MgCdZn2O4 in P3m1 was studied in DFT-PBEsol, where its lattice constant a equals 3.311 Å and its lattice constant c equals 10.81 Å.
The (001) surface of AgFeAs in P4/nmm (6.0 Å film) was studied in DFT (r2SCAN) (remark: doubtful), where its calculated band gap equals 0.00 eV.
Within HSE06@PBE, SnGeO4(001) surface in P21/c (t_film = 5.0 Å) is found to have an ionization energy of 8.70 eV.
Within DFT-PBE, CdZn3O4 in P3m1 is found to have a volume of 13.4 Å³/atom.
Within DFT (LDA), Ge3C in P3m1 is found to have a lowest optical phonon at the zone centre (negative if imaginary) of 64.25 cm⁻¹.
A Nb-for-Ta substitution (Nb_Ta) in TaVS4 in P-6m2 (1 in every 4 substituted) was studied in PBE+D3(BJ), where its substitution energy equals -0.02 eV.
Within rVV10, an ultrathin sheet of WReS3Te in P21/m (2-layer slab) is found to have a calculated band gap of 0.00 eV.
Within WC, RuNi2Si3 in P-4m2 is found to have a calculated band gap of 0.00 eV.